According to HSE06, a (100) film of CaNi2Ga2 (about 8 Å thick, with Li for the outermost Ca) has a work function of 4.11 eV.
According to GAM, a (010) slab of Sn2AgNi3Sb [Cm] (8.2 Å film) has a work function of 4.34 eV.
According to PBEsol, a (111) slab of RhMn3 [Pm-3m] (6.2 Å film) (remark: doubtful) has a work function of 5.14 eV.
According to r2SCAN, a (11-20) slab of InNi2La [R-3m] (11.1 Å film) has a work function of 3.57 eV.
At the PBEsol level, a (010) slab of CoZrSi [P2_1/m] (3.8 Å film) (remark: doubtful) shows a work function of 3.35 eV.
At the WC level, a (001) slab of Cu6Pd5Fe [Immm] (5.7 Å film) shows a work function of 4.83 eV.
According to optB86b-vdW, a (110) slab of β-lead(IV) oxide [P4_2/mnm] (14.1 Å film) has a work function of 7.60 eV.
According to r2SCAN, a (100) slab of RhZrMg2 [I4/mmm] (10.7 Å film) has a work function of 3.71 eV.
At the v2-sregTM level, the (101) surface of Mg2Pt4Pd2B [I4/mmm] (4.6 Å film) shows a work function of 5.27 eV.
According to LDA, a (110) film of MgTiZn2 (about 9 Å thick) has a work function of 4.58 eV.
According to mBEEF, a (100) slab of GaNiFeNb [I-4m2] (3.8 Å film) has a work function of 4.03 eV.
At the r2SCAN level, the (010) surface of HfZrN2 [C2/m] (4.7 Å film) shows a work function of 3.80 eV.
At the HISS level, a (100) slab of Pd8Fe2Cr [C2/m] (13.2 Å film) (remark: not the ground state; doubtful: the run may have ended in a false, metastable or unconverged electronic or spin state) shows a work function of 4.48 eV.
At the PBEsol level, a (110) slab of In2Mg4N [I4_1/amd] (4.6 Å film) shows a work function of 3.69 eV.
At the optB88-vdW level, a (11-20) slab of Pd2LaMg [R-3m] (9.0 Å film) shows a work function of 3.28 eV.
According to HSE06, a (100) slab of GaNi8Pt2 [C2/m] (12.3 Å film) (remark: doubtful) has a work function of 4.55 eV.